First-principles data

low-density a-InGaZnO4 (ρ = 5.53 g/cm³), O atom (neighbours Ga at 1.85 Å (which has 4 O), In at 2.07 Å (4 O), In at 2.16 Å (5 O); 2.84 Å from the defect) at an O vacancy (charge +2; the missing O was bonded to 1 In, 1 Ga and 1 Zn; nearest metals Ga at 1.8 Å, Zn at 1.8 Å, In at 2.2 Å, Zn at 2.8 Å and Zn at 3.3 Å) | r2SCAN with a full core hole (remark: such values missed their lab check; a learned potential made the glass) | O K-edge onset energy relative to that of the same atom in the defect-free cell -0.46 eV | shift in the center of gravity of the O K-edge absorption relative to the same atom without the defect 0.06 eV